crystal  case  functional  remark  result
methylated a-SiO2 representing SiOCH, with surface densities of 2.8 nm⁻² for Si-CH3 and 1.4 nm⁻² for OH  reaction hexyne → C6H10(CH3)* (in which the surface's Si-C bond parts, with what it took from the surface in brackets; hexyne = 3-hexyne), 1.45 nm² cell  HSE06-D3(BJ)//r2SCAN+rVV10  r2SCAN+rVV10 missed its lab check on barriers; one patch of a glass that a learned potential made; the slab may have a lower form  activation barrier (from the adsorbed state) 3.75 eV; transition-state energy (relative to the separated reactants) 2.90 eV
Si(100)(2×1)-Cl, one Cl atop each dimer atom  etch step (*Ge)(*Si)SiCl2 + Cl2(g) → (*Si)SiCl3 + *GeCl (Cl2 breaking the Si-Ge back bond; once the site has reacted with 1 Cl2; Ge in place of one of the site's Si neighbours), 1.18 nm² cell  r2SCAN+rVV10  this method missed its lab check on barriers; a lower path may exist; includes the strain of a crowded layer  activation barrier (from the adsorbed state) 0.51 eV; transition-state energy (relative to the separated reactants) 0.35 eV; reverse barrier 2.81 eV; overall barrier (largest rise from any state to a later one) 0.51 eV